Computed values

Q: What does r²SCAN give for an O atom (neighbours Ga at 1.90 Å (which has 4 O), Ga at 1.99 Å (4 O), Ga at 2.08 Å (6 O), Ga at 2.09 Å (5 O); 2.26 Å from the defect) at an O vacancy (charge +1; the missing O was bonded to 3 Ga; nearest metals Ga at 1.7 Å, Ga at 1.9 Å, Ga at 2.0 Å, Ga at 3.1 Å and Ga at 3.4 Å) in Ga2O3 in the amorphous phase (remark: not checked against measurements; a learned potential made the glass; this form is never the stable one in HSE06)?
A: The isotropic hyperfine interaction constant of the ¹⁷O nucleus is -146 MHz, the ¹⁷O hyperfine tensor eigenvalue closest to zero is -127 MHz, the ¹⁷O hyperfine principal value (intermediate in magnitude) is -128 MHz and the oxygen-17 principal hyperfine parameter A of largest magnitude is -184 MHz.

Task: estimate the r²SCAN result for an O atom (neighbours Zn at 2.05 Å (which has 4 O), In at 2.12 Å (5 O), In at 2.18 Å (3 O), In at 2.22 Å (6 O); 2.9 Å from the defect) at an O vacancy holding one H (charge 0; as H on metal; the missing O was bonded to 3 In and 1 Ga; nearest metals Ga at 1.9 Å, In at 2.3 Å, In at 2.5 Å, In at 2.8 Å and In at 2.9 Å) in amorphous InGaZnO4 with a low mass density of 5.53 g cm⁻³ (remark: not checked against measurements; a learned potential made the glass; this form is never the stable one in HSE06).
Answer: isotropic hyperfine interaction constant of the ¹⁷O nucleus -47.3 MHz, ¹⁷O hyperfine tensor eigenvalue closest to zero -35.2 MHz, ¹⁷O hyperfine principal value (intermediate in magnitude) -35.3 MHz and oxygen-17 principal hyperfine parameter A of largest magnitude -71.5 MHz

Task: estimate the HSE06 on r2SCAN geometries result for an O atom (neighbours Ga at 1.86 Å (which has 4 O), Ga at 1.88 Å (4 O), Zn at 2.11 Å (4 O); 2.43 Å from the defect) at interstitial H (charge 0; as H on metal; nearest metals Zn at 1.8 Å, Ga at 2.5 Å, Ga at 2.9 Å, Ga at 3.0 Å and Ga at 3.1 Å) in amorphous In-Ga-Zn-O (In:Ga:Zn = 1:2:1) (remark: a learned potential made the glass; this form is never the stable one in HSE06).
Answer: isotropic hyperfine interaction constant of the ¹⁷O nucleus -41.7 MHz, ¹⁷O hyperfine tensor eigenvalue closest to zero -29.9 MHz, ¹⁷O hyperfine principal value (intermediate in magnitude) -30.2 MHz and oxygen-17 principal hyperfine parameter A of largest magnitude -65.2 MHz

Task: estimate the LAK on r2SCAN geometries result for an O atom (neighbours Ga at 1.90 Å (which has 3 O), Ga at 1.96 Å (5 O), In at 2.13 Å (5 O); 2.66 Å from the defect) at an O vacancy holding two H (charge +1; as H2; the missing O was bonded to 1 In, 2 Ga and 1 Zn; nearest metals Ga at 2.1 Å, Ga at 2.3 Å, In at 2.4 Å, Zn at 2.8 Å and Ga at 3.4 Å) in amorphous In-Ga-Zn oxide (In:Ga:Zn = 2:3:1) (remark: not checked against measurements; a learned potential made the glass; this form is never the stable one in HSE06).
Answer: isotropic hyperfine interaction constant of the ¹⁷O nucleus -54.2 MHz, ¹⁷O hyperfine tensor eigenvalue closest to zero -44.1 MHz, ¹⁷O hyperfine principal value (intermediate in magnitude) -44.5 MHz and oxygen-17 principal hyperfine parameter A of largest magnitude -74.1 MHz